DFT results

We ran RPBE on Nb segregated at the Σ5 (310)[001] symmetric tilt grain boundary in fcc Ir (one segregated atom for every 0.94 nm² of boundary) (remark: the same calculation in r2SCAN missed its lab check) and found that its E_seg at the most favorable segregation site, relative to a substitutional site in bulk Ir (negative if bound) is -0.30 eV.